{"formula": "CrAs2F", "sg": "P-1", "xc": "DFT (r2SCAN)", "F 2p orbital occupancy per atom": 5.6, "DOS-weighted average of E − EF over occupied F 2p states [eV]": -6.75}
{"formula": "Rb₆InS₄", "sg": "P6₃mc", "xc": "r2SCAN+rVV10", "Rb 4p orbital occupancy per atom": 6.0, "Rb 4p-band center vs. VBM (occupied states) [eV]": -13.34, "In 5s orbital occupancy per atom": 1.0, "In 5s-band center vs. VBM (occupied states) [eV]": -8.20, "In 5p orbital occupancy per atom": 1.7, "S 3p orbital occupancy per atom": 5.2}
{"formula": "Sr3Cr2O7", "sg": "Cmce", "xc": "r2SCAN+U", "Cr 3d orbital occupancy per atom": 4.0, "Cr 3d-band center vs. VBM (occupied states) [eV]": -3.39, "O 2p orbital occupancy per atom": 5.1, "O 2p-band center vs. VBM (occupied states) [eV]": -2.79}
{"formula": "Cs₆I₂Br₃", "sg": "C2/m", "xc": "r2SCAN+rVV10", "Cs 5p orbital occupancy per atom": 6.0, "Cs 5p-band center vs. VBM (occupied states) [eV]": -10.66, "I 5p orbital occupancy per atom": 5.8, "I 5p-band center vs. VBM (occupied states) [eV]": -4.12, "Br 4p orbital occupancy per atom": 5.8, "Br 4p-band center vs. VBM (occupied states) [eV]": -4.64}
{"formula": "Y₂TiMnSi₂", "sg": "P4̄m2", "xc": "DFT (r2SCAN)", "Y 4d orbital occupancy per atom": 2.1, "DOS-weighted average of E − EF over occupied Y 4d states [eV]": -2.05, "Ti 3d orbital occupancy per atom": 2.9, "DOS-weighted average of E − EF over occupied Ti 3d states [eV]": -1.65, "Mn 3d orbital occupancy per atom": 5.6, "DOS-weighted average of E − EF over occupied Mn 3d states [eV]": -2.67}
{"formula": "Sr5Ge2Sb", "sg": "I4/mcm", "xc": "DFT (r2SCAN)", "Sb 5p orbital occupancy per atom": 4.9, "Sb 5p-band center vs. VBM (occupied states) [eV]": -2.26}
{"formula": "Mn₃In₂O₈", "sg": "P1̄", "xc": "r2SCAN+U", "Mn 3d orbital occupancy per atom": 4.9, "DOS-weighted average of E − EF over occupied Mn 3d states [eV]": -4.81, "In 5s orbital occupancy per atom": 0.5, "DOS-weighted average of E − EF over occupied In 5s states [eV]": -6.74, "In 5p orbital occupancy per atom": 0.7, "DOS-weighted average of E − EF over occupied In 5p states [eV]": -5.26}
{"formula": "CrCo", "sg": "Pm-3m", "xc": "DFT (r2SCAN)", "Cr 3d orbital occupancy per atom": 5.2, "DOS-weighted average of E − EF over occupied Cr 3d states [eV]": -2.05, "Co 3d orbital occupancy per atom": 7.7, "DOS-weighted average of E − EF over occupied Co 3d states [eV]": -2.32}
{"formula": "thiospinel FeCr₂S₄", "xc": "DFT (r2SCAN)", "Fe 3d orbital occupancy per atom": 6.3, "Fe 3d-band center vs. VBM (occupied states) [eV]": -3.31, "Cr 3d orbital occupancy per atom": 4.7, "Cr 3d-band center vs. VBM (occupied states) [eV]": -2.78, "S 3p orbital occupancy per atom": 4.8, "S 3p-band center vs. VBM (occupied states) [eV]": -3.83}
{"formula": "CaRh2RuO6", "sg": "R3", "xc": "DFT (r2SCAN)", "Rh 4d orbital occupancy per atom": 7.3, "Rh 4d-band center vs. VBM (occupied states) [eV]": -2.94, "Ru 4d orbital occupancy per atom": 5.9, "Ru 4d-band center vs. VBM (occupied states) [eV]": -3.75, "O 2p orbital occupancy per atom": 4.9, "O 2p-band center vs. VBM (occupied states) [eV]": -4.82}
{"formula": "LaCu₂PuO₂Se₂", "sg": "P4mm", "xc": "DFT (r2SCAN)", "La 5d orbital occupancy per atom": 1.3, "La 5d-band center vs. VBM (occupied states) [eV]": -4.88, "La 4f orbital occupancy per atom": 0.2, "La 4f-band center vs. VBM (occupied states) [eV]": -3.78, "Cu 3d orbital occupancy per atom": 9.8, "Cu 3d-band center vs. VBM (occupied states) [eV]": -2.84}
{"formula": "Na₄Al₃Si₃O₁₂", "sg": "P4̄3n", "xc": "DFT (r2SCAN)", "Al 3p orbital occupancy per atom": 0.7, "Al 3p-band center vs. VBM (occupied states) [eV]": -7.38, "Si 3p orbital occupancy per atom": 0.9, "Si 3p-band center vs. VBM (occupied states) [eV]": -7.89, "O 2p orbital occupancy per atom": 5.2, "O 2p-band center vs. VBM (occupied states) [eV]": -6.31}
{"formula": "NaMoO₂", "sg": "P2/c", "xc": "r2SCAN+U", "Mo 4d orbital occupancy per atom": 4.1, "Mo 4d-band center vs. VBM (occupied states) [eV]": -2.91, "O 2p orbital occupancy per atom": 5.1, "O 2p-band center vs. VBM (occupied states) [eV]": -3.85}